Simulation summary

Within r²SCAN, a bromine-for-iodine substitution (4-fold site) in CsYbI3 (Pnma) (1 in 24) is found to have a theoretical largest energy gap near the Fermi level of 1.341 eV and a theoretical energy gap between occupied and unoccupied states of 1.341 eV.